Simulation summary

With LAK on r2SCAN geometries, we obtain for an In atom (bonded to 5 O; to 6 O without the defect; 1.93 Å from the defect) at an O vacancy (charge 0; the missing O was bonded to 1 In, 1 Ga and 1 Zn; nearest metals Ga at 1.6 Å, Zn at 1.6 Å, In at 1.9 Å, Ga at 3.5 Å and Ga at 3.6 Å) in amorphous phase of InGaZnO4 (3 K/ps quench) (remark: such values missed their lab check, which had only other elements; a learned potential made the glass) a QCC C_Q for In-115 of -95 MHz.